Q: What does r²SCAN give for Ni2N (space group No. 136)?
A: The spectral reflectance at 589 nm is 60.13 %, the n(589 nm) is 3.203, the extinction coefficient k at 589 nm is 3.804, the n(193 nm) is 1.338 and the extinction coefficient k at 193 nm is 1.188.

Q: What does TASK give for Ti6Al2O (space group P-3m1) (at 3 GPa)?
A: The spectral reflectance at 589 nm is 53.38 %, the n(589 nm) is 3.290, the extinction coefficient k at 589 nm is 3.135, the n(193 nm) is 1.458 and the extinction coefficient k at 193 nm is 1.881.

Task: estimate the HSE06+BSE result for γ-TeO2 (uniaxial ε_[001] = +2%, ε_⊥ = 0).
Answer: spectral reflectance at 589 nm 16.05 % and n(589 nm) 2.337
Experiment gives unstrained TeO2 (phase not stated) a refractive index of 2.35 (visible).

Q: What does PBEsol give for TiNi4Al5 (space group No. 123) ((001)-plane biaxial strain: +2%, cell clamped out of plane)?
A: The spectral reflectance at 589 nm is 47.92 %, the n(589 nm) is 2.554, the extinction coefficient k at 589 nm is 2.643, the n(193 nm) is 1.587 and the extinction coefficient k at 193 nm is 2.350.